Computed values

Formula & Space group & Case & Theory & Result \\
\hline
CsRbPbCd2Se4 & Cm & - & PET-OMAD-S+D3(BJ) (machine-learned potential) & enthalpy of formation -0.8 eV/atom \\
Zr$_3$Ta$_2$C$_5$ & C2/m & (100) slab, 9.3-Å-thick slab & MACE-MPA-0 (machine-learned potential) & surface energy 3.7 J m⁻² \\